transition-state theory on r2SCAN+rVV10 (no better than guessing on published processes) run on clean W(110) vs. amorphous SiO2 with 4.1 OH/nm², initial uptake of bis(cyclopentadienyl)cobalt with no inhibitor, precursor at 10 Pa (remark: this method missed its lab check on sticking probabilities; first steps on ideal surfaces, not a film's selectivity; one patch of a glass that a learned potential made; the slab has a lower form; this approach missed its lab check on selectivity; uptake on W(110) may be too high) finished: log10 of the uptake rate ratio of W(110) to SiO2 at 150 °C = 5.8, log10 of the uptake rate ratio of W(110) to SiO2 at 250 °C = 5.3, log10 of the uptake rate ratio of W(110) to SiO2 at 350 °C = 5.2